First-principles data

* wurtzite AlN with Zn on 8.33% of the cation sites and Si on 8.33% of the cation sites, (0001) film at 0% biaxial strain, one quasi-random Al40Zn4Si4N48 cell: LDA (remark: the same calculation in r2SCAN+rVV10 missed its lab check) kt² 6.8 %
* the reaction Al(iPr-amd)(C2H5)2* → Al(iPr-amd)(C2H5)* + C2H5* on Al-terminated θ-CuAl2(001), iPr-amd: N,N'-diisopropylacetamidinate: optB88-vdW//rev-vdW-DF2 (remark: this method puts whole depositions too far uphill) reaction energy relative to isolated adsorbed species, without coadsorbate interactions -0.61 eV
* GaN with dual cation substitution by Zn (4.17%) and Zr (4.17%) in the layered-hexagonal (h-BN-type) phase, layers held planar, stress-free, one quasi-random Ga44Zn2Zr2N48 cell: r2SCAN (remark: not checked against measurements) cell parameter a 3.324 Å, lattice constant c 4.755 Å
* ferroelectric Pca2_1 HfO$_{2}$(001) film sandwiched between Nb(110) electrodes under short-circuit conditions, 8 cation planes thick, bcc Nb strained to fit the film, abrupt single-domain model, polarization counted from cubic fluorite: TASK on r²SCAN+rVV10 geometries (remark: not checked against measurements) out-of-plane internal field E$_{int}$ in the film (positive if parallel to the polarization) 1.4 MV/cm
* monoclinic HfO2 [P21/c], W on Hf's site, net spin 1 μB at charge +1 and 2 μB at charge 0: DD-r²SCAN (remark: the host also self-traps holes; from an extrapolated curve; such barriers missed their lab check, and real ones can be far lower) classical hole capture barrier at charge 0 from the configuration coordinate diagram 2.29 eV
* bare Ru(0001) surface, bis(ethylcyclopentadienyl)ruthenium adsorbed on a full inhibitor layer of butylphosphonic acid (bound by BuPO3H2 → PC4H10O3* + ½ H2; 5.7 per nm²), less one molecule per cell,, 1.57 nm² cell: transition-state theory on r²SCAN+rVV10 (remark: not checked against measurements; the reference layer relaxed to a lower form; with estimated vibrations) Arrhenius E$_{a}$ for molecular desorption at 250 °C 0.59 eV, log₁₀ of the Arrhenius prefactor for desorption of the intact molecule, in s⁻¹, at 250 °C 18.2, log10 of the first-order rate constant for molecular desorption in s⁻¹ at 150 °C 11.1, log10 of the first-order rate constant for molecular desorption in s⁻¹ at 250 °C 12.5
* AlF3 adsorbed on bare Cu(111), coverage 1.14 per nm², intact: r²SCAN+rVV10 (remark: this method missed its lab check; counts from the monomer, though the vapour can be largely dimers) adsorption energy E$_{ads}$ (negative = exothermic) -1.21 eV
* indium gallium oxide (amorphous, 3 In per 1 Ga), In atom (bonded to 5 O; to 6 O without the defect; 3.69 Å from the defect) at an O vacancy (charge 0; the missing O was bonded to 2 In and 1 Ga; nearest metals Ga at 1.6 Å, In at 2.2 Å, In at 2.6 Å, Ga at 3.0 Å and In at 3.6 Å): LAK on r²SCAN geometries (remark: such values missed their lab check, which had only other elements; a learned potential made the glass) ¹¹⁵In quadrupolar coupling constant C_Q 288 MHz
* amorphous phase of In-Ga-Zn-O with 3:2:1 cation stoichiometry, Zn atom (bonded to 5 O; 3.52 Å from the defect) at an O vacancy holding one H (charge -1; as H on metal; the missing O was bonded to 2 In and 2 Ga; nearest metals Ga at 2.0 Å, In at 2.1 Å, In at 2.2 Å, Ga at 2.2 Å and In at 3.5 Å): LAK on r²SCAN geometries (remark: such values missed their lab check; a learned potential made the glass; metals trap two of the electrons, and in HSE06 such forms are almost never as stable as charge +1) ⁶⁷Zn quadrupolar coupling constant C_Q -13.0 MHz
* amorphous In-Ga-Zn oxide (In:Ga:Zn = 4:2:3), Zn atom (bonded to 4 O; to 5 O without the defect; 2.73 Å from the defect) at interstitial H (charge -1; as a hydroxyl; nearest metals Zn at 2.3 Å, Ga at 2.3 Å, Zn at 2.6 Å, Zn at 2.7 Å and In at 2.7 Å): r2SCAN (remark: such values missed their lab check; a learned potential made the glass; metals trap two of the electrons, and in HSE06 such forms are almost never as stable as charge +1) ⁶⁷Zn quadrupolar coupling constant C_Q 35.1 MHz, asymmetry parameter of the nuclear quadrupole interaction 0.32
* gas-phase electron-impact dissociative ionization e + MnCl(CO)$_{2}$ → MnCl(CO)⁺ + CO + 2e: B2GP-PLYP-D3(BJ)//ωB97X-D3(BJ) (remark: not checked against measurements; spin-contaminated) thermochemical threshold E$_{th}$(0 K) 7.51 eV
* bare NiAl(110), surface Ni atom (bonded to 6 Al and 4 Ni, and to Si of the adsorbate; 0.1 Å below the adsorbate-free surface's top heavy atom) beside reacted Si2Cl6 (split into Cl5Si2 (on Ni) and Cl (on Al and Ni)), coverage 1.08 per nm²: r²SCAN on r²SCAN+rVV10 geometries (remark: other products may be lower) ground-state Bader charge of Ni -1.89 e, Bader charge of Ni with the core hole (hole charge included) -1.09 e
* amorphous In-Ga-Zn oxide (In:Ga:Zn = 4:1:1), O atom (of those within 4 Å) whose 1s level changes most at an O vacancy holding two H (charge 0): LAK ΔSCF on r²SCAN geometries (remark: not checked against measurements; a learned potential made the glass; some sites include a lasting rearrangement of the glass) site-averaged O 1s CLS (4 sites, site BE minus mean O BE in the defect-free film) 0.19 eV, XPS binding-energy shift of O 1s from the oxygen average in the defect-free film (lowest value among 4 sites) -0.18 eV, ΔBE(O 1s) relative to the O mean in the defect-free film (max of 4 sites) 0.76 eV, 1σ spread of the O 1s core-level binding-energy shift over 4 sites 0.41 eV
* polar Pca2₁ phase of ZrO$_{2}$ with 6.25 cat.% Y and 6.25 cat.% Nb, (001) film at -2% biaxial strain, one quasi-random Zr28Y2Nb2O64 cell, uniform polarization reversal with the polar and spacer layers swapping roles: LDA (remark: the same calculation in r2SCAN+rVV10 missed its lab check; real films switch at far lower fields) forward intrinsic coercive field (maximum-slope estimate from the switching path) 8.7 MV/cm, intrinsic coercive field for backward switching, from the steepest slope of the energy path 9.8 MV/cm
* a-Al$_{2}$O$_{3}$ (F coverage: 7.2 nm⁻²), reaction F* + aniline → NHPh* + HF, 1.11 nm² cell, gas at 10 Pa: transition-state theory on HSE06-D3(BJ)//r²SCAN+rVV10 (remark: r2SCAN+rVV10 missed its lab check on sticking probabilities; includes a rearrangement of the surface; one patch of a glass that a learned potential made; the slab has a lower form) log₁₀ of the net reaction rate per surface site (s⁻¹) at 150 °C, side reactions ignored -13.0, log₁₀ of the net reaction rate per surface site (s⁻¹) at 250 °C, side reactions ignored -7.9, log₁₀ of the net reaction rate per surface site (s⁻¹) at 350 °C, side reactions ignored -4.5, log₁₀ of the net reaction rate per surface site (s⁻¹) at 450 °C, side reactions ignored -2.4
* transition state in the aqueous oxidation of the Ge-H bond of Ge(GeH3)2(OH)-H (a cluster model of germanium) by peracetic acid, 3 further explicit waters, etchant at 1 mol/L, one-step oxidation; at this point: Ge-O forms, H-O forms, Ge-H breaks and O-O breaks: B3LYP-D4/C-PCM r(Ge–H_leaving) 1.630 Å, imaginary frequency magnitude 802 cm-1, forming Ge–O bond distance 2.979 Å, bond angle between the attacking and departing groups 14 deg
* Al/Rh-terminated RhAl(110) with one outermost Al atom replaced by N, N relaxes off the site: BEEF-vdW on rescaled rev-vdW-DF2 geometries (remark: the same calculation in rev-vdW-DF2 missed its lab check on pure metals; metastable, as the impurity lies lower away from the site) formation energy of substitutional N at the Al site relative to NH$_{3}$(g) − 3/2 H$_{2}$(g) and Al(s) 4.43 eV, E$_{segr}$ from a like site at 4.3 Å depth to this site (negative if exothermic) -1.42 eV
* ceria (CeO$_{2}$), fluorine interstitial (F$_{i}$): HSE06 (remark: a lower state may be missing; this method missed its lab check) q$_{min}$ (lowest stable charge state) -1 e
* V_O containing one H in amorphous In_1Ga_1Zn_2O_x, charge 0, with H bonded to Ga at 1.79 Å, In at 1.92 Å, and 2.75 Å from the nearest O: r2SCAN (remark: a learned potential made the glass) QTAIM charge of H -0.38 e
* SnO2 (P42/mnm) with F on 2.08% of the O sites (1.1×10²¹ cm⁻³), periodic array of neutral dopants, at the undoped r2SCAN lattice, no spin-orbit coupling: HSE06 on r²SCAN geometries (remark: not checked against measurements) VBM shift upon doping, with host-core alignment -0.046 eV, Bloch spectral weight of the VB edge 97 %, F contribution to the valence band maximum 0.1 %, conduction-band shift ΔE$_{c}$ relative to the undoped crystal, aligned at the host cores -0.207 eV, CBM spectral weight 99 %, atom-projected weight of F at the conduction band edge E$_{C}$ 0.4 %
* amorphous InGaZnO4 of low density (5.53 g/cm³), O atom (bonded to 3 In and 1 Ga at 1.81 to 2.38 Å), defect-free, quenched sample 3: r2SCAN (remark: such values missed their lab check; a learned potential made the glass) NQCC C_Q for ¹⁷O -3.73 MHz, asymmetry parameter of the nuclear quadrupole interaction 0.38
* W (tungsten) [Im$\bar{3}$m], in tension along [110], other stresses relaxed: RPBE true axial stress σ$_{t}$ under 1% tensile strain 3.72 GPa, true axial stress σ$_{t}$ under 2.5% tensile strain 8.97 GPa, true axial stress σ$_{t}$ under 5% tensile strain 17.2 GPa, true axial stress σ$_{t}$ under 7.5% tensile strain 24.3 GPa, true axial stress σ$_{t}$ under 10% tensile strain 29.9 GPa, true axial stress σ$_{t}$ under 12.5% tensile strain 34.1 GPa
* PtAl [P2$_{1}$3], self-supporting film (orientation (111), thickness 1.69 nm), 24 atomic layers, unlike faces with the top one Pt-terminated and cut 0.87 Å above the next Al layer: RPBE on rescaled r²SCAN geometries density of states at the Fermi level 0.308 states/(eV atom)
* Mo(110) with adsorbed Al(CH$_{3}$)$_{3}$: detailed balance with unit sticking on rev-vdW-DF2 (remark: this method missed its lab check on binding energies; some starts fell apart, so it may be short-lived) log10(k$_{des}$/s⁻¹) at 200 °C -0.5, log10(k$_{des}$/s⁻¹) at 300 °C 2.9, log10(k$_{des}$/s⁻¹) at 400 °C 5.3